First-principles data

formation of SiH2Cl* and H* from SiH3Cl* on the Co/Si-terminated CoSi(100) slab with CH2CHCH2 preadsorbed at a surface density of 3.4 nm⁻², surface cell area 1.17 nm²
functional: r²SCAN+rVV10//rev-vdW-DF2
remark: not checked against measurements; the layer rearranges into a higher form than its reference, and a lower one may exist; it may split as it lands; the slab's lower magnetic state isn't used
reaction energy (each species adsorbed separately): -0.71 eV

the reaction CH3CH2CHC* → CH3CHCHC* + H* on Rh(100)
functional: optB88-vdW//rev-vdW-DF2
remark: not checked against measurements
reaction energy (each species adsorbed separately): -0.11 eV

vitreous MgSiO3, reaction Si-O + HCl → Si-Cl + H-O of one molecule with one Si-O bond, for one 1.57 Å Si–O bond chosen for a low-energy transition state, attacked Si bonded to 4 O, leaving O bonded to 1 Si and 1 Mg with a bond angle of 117°
functional: r²SCAN on r²SCAN+rVV10 geometries
remark: the same calculation in r2SCAN+rVV10 missed its lab check on reaction energies; a learned potential made the glass; other bonds change too; the search is unsure in glasses with a metal; the molecule splits at another bond first; the attacked bond doesn't fully break
reaction energy (from the free gas and the empty glass, negative if favourable): 1.47 eV

Al–ligand bond scission in Al(CH3CH(CH2)CH3)Cl* yielding AlCl* and CH3CH(CH2)CH3* on the Al/Ru-terminated (110) surface of RuAl
functional: RPBE//rev-vdW-DF2
remark: this method puts whole depositions too far uphill
reaction energy (each species adsorbed separately): -0.16 eV

reaction MoO(acac)2(OH)* + H* → MoO(acac)2* + H2O* on Mo(111), acac: acetylacetonate
functional: r²SCAN+rVV10//rev-vdW-DF2
remark: this method puts whole depositions too far uphill; close to its periodic image, so may depend on the cell's size
reaction energy (each species adsorbed separately): 1.33 eV

reaction CCH2CHCC* + O* → CCHCHCC* + OH* on the Ir(100) surface
functional: RPBE//rev-vdW-DF2
remark: not checked against measurements
reaction energy (each species adsorbed separately): -0.08 eV

porous carbon-doped oxide (SiCOH) with a methyl-to-silicon ratio of 2:3 (Si27C18O45H54 supercell), reaction Si-CH3 + HBr → Si-Br + CH4 of one molecule with one Si-CH3 bond, lowest among the bonds of this kind examined
functional: r²SCAN on r²SCAN+rVV10 geometries
remark: the same calculation in r2SCAN+rVV10 missed its lab check on reaction energies; the glass is a bond-switching model
reaction energy (from the free gas and the empty glass, with the by-product removed to the gas, negative if favourable): -1.04 eV

surface reaction cyclo[CCHCHCHCHCH]* → cyclo[CCCHCHCHCH]* + H* over the Si-terminated (110) plane of Mo5Si3
functional: r²SCAN+rVV10//rev-vdW-DF2
remark: not checked against measurements
reaction energy (each species adsorbed separately): -0.67 eV

amorphous ZnSnO3, reaction Sn-O + HF → Sn-F + H-O of one molecule with one Sn-O bond, at one 2.03 Å bond picked for a low product, with the attacked Sn bonded to 5 O, and the leaving O to 3 Sn at angles of 114° and 144° to the bond
functional: rev-vdW-DF2 on r²SCAN+rVV10 geometries
remark: the same calculation in r2SCAN+rVV10 missed its lab check on reaction energies; a learned potential made the glass; other bonds change too; the search is unsure in glasses with a metal; the molecule splits at another bond first; the attacked bond doesn't fully break
reaction energy (from the free gas and the empty glass, negative if favourable): -0.70 eV

dissociation of adsorbed ZrBr2 into ZrBr* and Br* on Al-terminated ZrAl3(110) (D0₂₃ structure)
functional: RPBE//rev-vdW-DF2
remark: this method puts whole depositions too far uphill
reaction energy (each species adsorbed separately): -0.03 eV

otherwise H-covered 3C-SiC(001)-2×1, reaction CH3* + H* → CH4(g) (recombinative desorption) at the two atoms of one dimer (Si-CH3 and Si-H), 1.52 nm² cell
functional: HSE06-D3(BJ)//r²SCAN+rVV10
remark: not checked against measurements; other bonds change too
reaction energy (to the separated products): 2.96 eV
reaction energy (to the adsorbed products, before desorption): 2.73 eV
desorption energy of the gaseous product: 0.23 eV

amorphous SiBCN with 8% H (modelled as Si28B24N54C8H10), reaction Si-N + HBr → Si-Br + H-N of one molecule with one Si-N bond, at one 1.78 Å bond picked for a low transition state, with the attacked Si bonded to 3 N and 1 C, and the leaving N to 3 Si at angles of 107° and 119° to the bond
functional: r²SCAN on r²SCAN+rVV10 geometries
remark: the same calculation in r2SCAN+rVV10 missed its lab check on reaction energies; the glass is a bond-switching model; other bonds change too; this glass's gap and easiest reactions may be those of defects; the molecule splits at another bond first; the attacked bond doesn't fully break
reaction energy (from the free gas and the empty glass, negative if favourable): -0.24 eV

the reaction HN(CH3)2* → N(CH3)2* + H* on Sc/Si-terminated ScSi(010) (axes c < a < b)
functional: optB88-vdW//rev-vdW-DF2
remark: not checked against measurements
reaction energy (each species adsorbed separately): -0.47 eV

hydroxylated α-Al2O3(0001) with 15.3 bridging OH per nm², reaction O-H* + Ga(NMe2)3 → O-Ga(NMe2)2* + HNMe2 (first ligand exchange), 1.37 nm² supercell
functional: r²SCAN+rVV10
remark: not checked against measurements; other bonds change too
reaction energy (from the separated reactants to the separated products): -1.07 eV
reaction energy (from the separated reactants to the adsorbed products, before desorption): -1.84 eV
desorption energy of the gaseous product: 0.77 eV

Si(100)-(2×1), with one Cl on each dimer atom, etch step (*Si)2(*SiCl)SiCl → the surface without it + SiCl2(g) (SiCl2 leaving, with its neighbour's Cl; doped with P; P in place of a subsurface Si, two bonds from the site), 1.18 nm² cell
functional: RPBE//r²SCAN+rVV10
remark: r2SCAN+rVV10 missed its lab check on desorption; a state is metallic, and so sensitive to the k-mesh; for the first to leave a perfect terrace; for very heavy doping, and the dopant's effect is uncertain by about 0.1 eV
reaction energy (to the separated products): 3.32 eV

vitreous Y2O3, reaction Y-O + HCl → Y-Cl + H-O of one molecule with one Y-O bond, breaking one 2.19 Å bond, chosen for its low saddle-point energy, between an attacked Y with 6 O ligands and a leaving O linking 3 Y at 113° and 124° to the bond
functional: rev-vdW-DF2 on r²SCAN+rVV10 geometries
remark: the same calculation in r2SCAN+rVV10 missed its lab check on reaction energies; a learned potential made the glass; other bonds change too; the search is unsure in glasses with a metal; the molecule falls apart with no barrier; the attacked bond doesn't fully break
reaction energy (from the free gas and the empty glass, negative if favourable): -0.95 eV

the reaction Al(CH3)F2* → Al(CH3)F* + F* on Pt(111)
functional: rev-vdW-DF2
remark: this method puts whole depositions too far uphill; a bond is so stretched that an adsorbate may be little more than its pieces
reaction energy (each species adsorbed separately): 1.47 eV

fragmentation of surface-bound SiH3CH3 into CH3 and SiH3 adsorbates on Si-terminated Mo3Si(110) after preadsorption of 5.9 × 10¹⁴ I atoms/cm², surface cell area 1.35 nm²
functional: r²SCAN+rVV10//rev-vdW-DF2
remark: not checked against measurements; an adsorbed state may be short-lived
reaction energy (each species adsorbed separately): 1.28 eV

SnF4 (001), ligand transfer F* + TiCl4 → Cl* + TiFCl3, which hands Cl to a top Sn atom (originally bonded to 6 F; already with 1 Cl in place of as many F), 1.65 nm² surface cell
functional: RPBE//r²SCAN+rVV10
remark: not checked against measurements; the product has a lower form
reaction energy (from the separated reactants to the separated products): 0.76 eV
desorption energy of the gaseous product: 0.00 eV

the reaction SiCH3* → CH3* + Si* on Si-terminated HfSi(210) (axes b < c < a)
functional: r²SCAN+rVV10//rev-vdW-DF2
remark: not checked against measurements
reaction energy (each species adsorbed separately): 0.19 eV

the reaction Pt(CO)* → Pt* + CO* on Si-terminated PtSi(011) (axes b < a < c) precovered with 15.8 Si per nm², 1.58 nm² cell
functional: r²SCAN+rVV10//rev-vdW-DF2
remark: this method puts whole depositions too far uphill; the surface itself rearranges; the search may have missed a lower arrangement of the layer
reaction energy (each species adsorbed separately): 0.49 eV

vitreous HfSiO4, reaction Hf-O + CH3OH → Hf-OCH3 + H-O of one molecule with one Hf-O bond, mean of representative bonds, n = 3
functional: r²SCAN on r²SCAN+rVV10 geometries
remark: the same calculation in r2SCAN+rVV10 missed its lab check on reaction energies; a learned potential made the glass; the search is unsure in glasses with a metal; at some sites the attacked bond doesn't fully break
reaction energy (from the free gas and the empty glass, negative if favourable): 1.12 eV

bond-breaking step SiCl2SiCl3* → SiCl3* + SiCl2* on C54-TiSi2(131) (a < b < c) terminated in Si/Ti
functional: rev-vdW-DF2
remark: not checked against measurements
reaction energy (each species adsorbed separately): -1.57 eV

amorphous Si3N4 with 4.3 F and 4.3 NH per nm², etch step (*N)2SiF2 + Cl(g) → (*N)SiClF2 + *N• (Cl• breaking the Si-N back bond, from the Si side; once the site has reacted with 1 HF), initial bond lengths at one Si site: Si–F 1.58 and 1.58 Å, Si–N 1.73 and 1.74 Å, cell area 1.16 nm²
functional: HSE06-D3(BJ)//r²SCAN+rVV10
remark: not checked against measurements; its edge-sharing tetrahedra may be unusually reactive; one patch of a glass that a learned potential made; one site of one small amorphous model; the product is barely a minimum; the surface is metastable, as it has a lower form; without the halogen atom's spin-orbit coupling
reaction energy (from the separated reactants to the product): 0.10 eV